crystal; space group; case; method; remark; result
amorphous InGaZnO_x (In/Ga/Zn molar ratio 5/1/6); -; "Zn atom (neighbours O at 1.92, 1.97, 1.97 and 2.04 Å; nearest metal Zn at 2.67 Å; 3.81 Å from the defect) at interstitial H (charge +1; as a hydroxyl; nearest metals Ga at 2.4 Å, In at 2.6 Å, Zn at 2.9 Å, In at 3.1 Å and In at 3.2 Å)"; r²SCAN ΔSCF; "not checked against measurements; a learned potential made the glass; without the cell's charged background, about 0.2 eV higher per unit of positive charge"; Zn 2p core-level shift (CLS) from the mean Zn binding energy in the pristine film 0.07 eV
inward migration of C at the N-terminated (10-11) surface of ε-TaN; -; C coverage 1.2 atoms/nm², from the most stable surface site to the most stable subsurface site up to 2.15 Å deep; RPBE on rescaled rev-vdW-DF2 geometries; not checked against measurements; overall ΔE‡ (no ZPE correction) 1.65 eV
the first transition state in the aqueous cleavage of the Si-O bond of Si(OH)3-OH by acid hydrolysis with H3O⁺; -; "4 further explicit waters, etchant at 1 mol/L, associative path; at this point: Si-O forms and H transfer"; B3LYP-D4/C-PCM; -; "Si–O distance to the leaving group 1.755 angstrom; imaginary frequency magnitude 482 1/cm; Si···O distance for the bond being formed 2.196 angstrom; angle between the forming bond and the leaving-group bond 177 deg"
amorphous HfO₂ surface at a coverage of 6.7 OH per nm²; -; O atom (bonded to C and Ti) of intact adsorbed Ti(OMe)4, surface concentration Γ = 0.84 nm⁻²; PBEsol ΔSCF on r²SCAN+rVV10 geometries; "its lab check passed, but had no case like this; one small patch, and a learned potential made the glass; a bond of the surface opens"; "O 1s core ionization energy (relative to the vacuum level of the surface with no adsorbate, calibrated using one experimental peak) 536.47 eV; XPS chemical shift of O 1s from the substrate component 1.96 eV"
NH₂ adsorbed on Ru(10-15) in the presence of 1.8 preadsorbed ethylbenzene molecules per nm²; -; 1.69 nm² cell, PhEt: ethylbenzene; r²SCAN+rVV10//rev-vdW-DF2; the same calculation in rev-vdW-DF2 missed its lab check on clean surfaces; E_form using NH₃ gas and H₂ gas as references -1.14 eV
HfZrO4; Pc; F on O's site next to Sc on Hf's site, polar orthorhombic phase, Hf and Zr in alternate (001) planes, charge -1, spin 1/2, on the O site with 2 Hf and 1 Zr at a mean 2.11 Å, about C1 symmetry, nucleus: Sc with 6 O at 2.11 to 2.34 Å and 1 F at 2.13 Å, part of the defect, 3.97 Å from the atom with the most spin; r²SCAN on HSE06 geometries; -; Voronoi atomic spin population ρ 0.003 electrons
elementary step AlI₃* → AlI₂* + I* on the Al termination of Al₃Ti(110) at 17.9 nm⁻² Ti precoverage; -; supercell area of 1.4 nm²; rev-vdW-DF2; "this method missed its lab check on clean surfaces' barriers; the surface itself rearranges; the program warned about an electronic state; an adsorbate has partly split; it may split as it lands; the saddle is mainly another motion than the bond's breaking; further bonds break past the saddle"; activation energy from the adsorbed reactant 0.03 eV
H/Si(110) (H-capped everywhere but the reacting site); -; band of the Si-H stretch of SiH bonded to three Si (2 modes per cell) beside the reacting site before the step SiHCl3(g) → SiHCl2* + Cl* (at two bonded surface atoms (bare Ge and bare Ge)), 1.3 nm² surface cell; r²SCAN+rVV10; -; "mean length of the bonds involved in the stretch 1.493 angstrom; bond-parallel Cartesian force constant k∥ between the two bonded atoms 15.9 eV/Å²"
polar dissociation of gaseous TeH(NiPr₂) under electron impact (negative ion: TeH⁻, positive ion: rearranged NiPr₂⁺); -; -; CCSD(T)//ωB97X-D3(BJ); not checked against measurements; thermodynamic threshold (T = 0 K) 4.31 eV
hydroxylated m-ZrO₂(001) with 7.5 bridging OH per nm²; -; etch step *Zr + *OH + HCl(g) + H2O(g) → *Zr-Cl + H2O(g) + H2O(g) (HCl turning OH into H2O, with H2O as the proton's relay), cell area 1.07 nm²; r²SCAN+rVV10; "not checked against measurements; a better way to the gas may need less; no saddle was found"; ΔE_overall (maximum of later-state minus earlier-state energy, incl. desorption) 2.01 eV
amorphous InGaZnO_x (In/Ga/Zn molar ratio 1/2/1); -; "O atom (bonded to 2 In and 1 Ga; 2.50 Å from the defect) at interstitial H (charge +1; as a hydroxyl; nearest metals Zn at 2.3 Å, In at 2.4 Å, Ga at 2.6 Å, In at 2.6 Å and Ga at 2.8 Å)"; HSE06 on r²SCAN geometries; "such values missed their lab check; a learned potential made the glass"; ¹⁷O quadrupolar coupling constant C_Q 5.90 MHz
the aqueous conversion of [Pd(SO4)2(H2O)2]²⁻ (square planar, singlet, ligand bound by 2 sulfuryl O) to [Pd(SO4)2(H2O)]²⁻ (square planar, singlet, ligand bound by 3 sulfuryl O); -; "balanced by liquid water; ligand, in any protonation state: sulfate"; r²SCAN-D4/SMD//B3LYP-D4 with no outer waters; not checked against measurements; standard Gibbs energy change (ΔG°, 25 °C) -2.4 kJ/mol
amorphous InGaZnO_x (In/Ga/Zn molar ratio 1/3/6); -; "O atom (neighbours Ga at 1.86 Å (which has 4 O), Zn at 1.99 Å (4 O), Zn at 2.02 Å (3 O), Zn at 2.03 Å (5 O); 2.54 Å from the defect) at an O vacancy holding one H (charge +1; as H on metal; the missing O was bonded to 1 In, 1 Ga and 2 Zn; nearest metals Zn at 1.9 Å, Zn at 2.0 Å, Ga at 2.4 Å, In at 2.4 Å and Zn at 2.9 Å)"; LAK on r²SCAN geometries; "such values missed their lab check; a learned potential made the glass"; "¹⁷O quadrupolar coupling constant C_Q -1.78 MHz; asymmetry ηQ of the quadrupole coupling tensor 0.84"
amorphous InGaZnO_x (In/Ga/Zn molar ratio 2/1/3); -; "O atom (bonded to 1 In, 1 Ga and 1 Zn; 2.69 Å from the defect) at an O vacancy with one H 2.2 Å away (charge -1; as H on metal; the missing O was bonded to 1 Ga and 2 Zn; the metals nearest to the vacant site are In at 1.6 Å, In at 1.8 Å, Ga at 2.5 Å, Zn at 2.6 Å and Zn at 3.2 Å)"; r²SCAN; "not checked against measurements; a learned potential made the glass; the structure isn't a minimum in HSE06; metals trap two of the electrons, and in HSE06 such forms are almost never as stable as charge +1; includes a lasting rearrangement of the glass; without the cell's charged background, about 0.2 eV higher per unit of positive charge; with the core hole its sign may differ"; "ΔEB(O 1s, initial state) with respect to the pristine-film O average -0.30 eV; O 1s binding energy shift without final-state effects, relative to the same atom in the absence of the defect -0.07 eV"
gas-phase abstraction Rh(MeCp)(chd) + NH2 → Rh(cyclo[CH2CHCHCHCHCH])(MeCp) + NH3; -; chd: 1,3-cyclohexadiene; ωB97X-D3(BJ); -; "ΔS‡ (298 K, 1 bar, doublet path, vs. separated reactants) -143.9 J/(mol K); ΔZPVE from the separated reactants to the doublet TS 1.7 kJ/mol"
wurtzite AlN; P63mc; B on Al's site next to Ga on Al's site, charge +1, C1 symmetry, local vibrational mode: the highest of 2; HSE06 at r²SCAN's lattice; -; harmonic vibrational wavenumber 992 1/cm